DFT results

crystal  case  theory  remark  recoil energy at the ejection threshold [eV]  minimum recoil energy for ejection over the removal energy at frozen geometry
rearranged form of bare monoclinic HfO2(001), then modified (added HCl: 0.9 per nm²)  recoil ejection of H from the surface, PKA: outermost H with 1 H–O bond to the surface, direction: outward normal, cell: 1.06 nm², temperature: 0 K  r²SCAN molecular dynamics  not checked against measurements  5.42  1.02